First-principles data

LiMnF4 [I41md] by r2SCAN+U → density 3.43 g/cm³
Ba2FeO3 [P21/c] by r2SCAN+U → density 5.40 g/cm³, energy above competing phases 32 meV/atom
K2Ge2TeO8 [C2/m] by r2SCAN+rVV10 → density 4.42 g/cm³, energy above competing phases 120 meV/atom, cohesive energy 4.36 eV/atom
Y2PbB2 [P-6m2] by DFT-r2SCAN → density 7.38 g/cm³, energy above competing phases 147 meV/atom, cohesive energy 5.25 eV/atom, states at Fermi level 0.53 per eV per atom
YSb(BO3)2 [P-1], without spin polarization by DFT-PBE → density 4.36 g/cm³, cohesive energy 6.25 eV/atom
Mn5Pt3Sb4 [P-43m] by DFT-PBE → density 9.52 g/cm³, energy above competing phases 88 meV/atom, cohesive energy 4.14 eV/atom, states at Fermi level 0.34 per eV per atom
LuAgSe2 [P-3m1] by r2SCAN+rVV10 → density 8.02 g/cm³, energy above competing phases 4 meV/atom, cohesive energy 4.64 eV/atom; vs lab value: LuAgSe2 (orthorhombic, AgErSe2 type, P212121): density 7.64 g/cm³ (X-ray density)
LaCuO2 [Pa-3] by DFT-PBE → density 6.42 g/cm³, energy above competing phases 167 meV/atom, cohesive energy 5.65 eV/atom
TbFe2H2 [I-4] by DFT-PBE → density 8.20 g/cm³, energy above competing phases 262 meV/atom, states at Fermi level 0.68 per eV per atom
Li5PO [C2/m] by r2SCAN+rVV10 → density 1.68 g/cm³, energy above competing phases 35 meV/atom, cohesive energy 3.35 eV/atom
Ba2AuBi [I4/mmm] by r2SCAN+rVV10 → density 7.92 g/cm³, cohesive energy 3.70 eV/atom
KTiSi2O6 [C2/c] by r2SCAN+U → density 3.38 g/cm³, energy above competing phases -2 meV/atom
IrSbAs [P21/c] by DFT-r2SCAN → density 10.76 g/cm³, cohesive energy 4.60 eV/atom; vs lab value: density 11.04 g/cm³ (arsenopyrite, 298 K)
AgBa2NbO6 [I4/m] by r2SCAN+rVV10 → density 6.65 g/cm³, energy above competing phases 55 meV/atom, cohesive energy 5.60 eV/atom
Eu4MnS5 [I4/m] by DFT-PBE → density 5.81 g/cm³, energy above competing phases 66 meV/atom, cohesive energy 4.50 eV/atom, states at Fermi level 0.40 per eV per atom
1T-ZrSe2 [P-3m1] by r2SCAN+rVV10 → density 5.38 g/cm³, energy above competing phases -127 meV/atom, cohesive energy 5.36 eV/atom; vs lab value: density 5.47 g/cm³, cohesive energy 5.09 eV per atom (heats of formation)